Calculated properties

When tetragonal Pt₃YP (P4mm) is calculated with DFT-r2SCAN, the plasma frequency is 4.05 eV, the rms Fermi velocity is 5.26 ×10⁵ m/s, the resistivity times mean free path is 16.8 ×10⁻¹⁶ Ω m², the lowest plasma frequency is 3.97 eV, the highest plasma frequency is 4.20 eV and the resistivity times mean free path along best axis is 16.8 ×10⁻¹⁶ Ω m².
When TmNiGe (Pnma) is calculated with DFT-r2SCAN, the nearest neighbours (Ni–Ge) is 2.41 Å and the nearest neighbours (Tm–Ni) is 2.86 Å.
When cubic GaZnZrSc (F4̄3m) is calculated with DFT-r2SCAN, the electrons per atom (filled shells, Ga 4s) is 1.2, the band centre from the Fermi level (filled shells, Ga 4s) is -6.84 eV, the electrons per atom (filled shells, Ga 4p) is 2.7 and the band centre from the Fermi level (filled shells, Ga 4p) is -2.54 eV.
When Pd2CuAu (P4/mmm) is calculated with DFT-r2SCAN, the resistivity times mean free path along worst axis is 10.3 ×10⁻¹⁶ Ω m².
We ran DFT-r2SCAN on orthorhombic CrLa₄OSe₆ (Pmn2₁) and found that its electrons per atom (filled shells, La 5d) is 1.4, its band centre from the valence band top (filled shells, La 5d) is -3.51 eV, its electrons per atom (filled shells, La 4f) is 0.2, its band centre from the valence band top (filled shells, La 4f) is -2.66 eV, its electrons per atom (filled shells, Cr 3d) is 4.7 and its band centre from the valence band top (filled shells, Cr 3d) is -2.09 eV.
We ran DFT-r2SCAN on CuCrHfS4 (P21/m) and found that its formation energy is -1.16 eV per atom.
When monoclinic PdY₆As₂Se₃ (C2/m) is calculated with DFT-r2SCAN, the nearest neighbours (Y–Pd) is 2.83 Å, the nearest neighbours (Y–As) is 2.84 Å and the nearest neighbours (Y–Se) is 2.90 Å.
We ran DFT-r2SCAN on monoclinic Ag₃Sr₆Ge₅ (Cm) and found that its formation energy is -0.58 eV per atom.
When orthorhombic GaFrP (Immm) is calculated with r²SCAN+rVV10, the mean Bader charge (Fr) is 0.74 e, the mean Bader charge (Ga) is 0.39 e and the mean Bader charge (P) is -1.13 e.
When rhombohedral AlZn₂Mg₄ (R3̄m) is calculated with DFT-r2SCAN, the permittivity at 633 nm (ε1) is -28 and the permittivity at 633 nm (ε2) is 23.
When trigonal InCuNiHf (P3̄m1) is calculated with DFT-r2SCAN (remark: metallic, and in good metals electrons carry most of the heat), the bulk over shear modulus is 2.25, the longitudinal sound speed is 4.59 km/s, the transverse sound speed is 2.43 km/s, the mean sound speed is 2.71 km/s, the Debye temperature is 320 K and the minimum lattice thermal conductivity is 0.83 W/(m K).
We ran DFT-r2SCAN on hexagonal GdRb₂F₆ (P6̄2m) and found that its absorption of a small sphere in water (400 to 700 nm) is 0.48 μm²/μm³ and its absorption of a small sphere in water (700 to 1350 nm) is 6.8 μm²/μm³.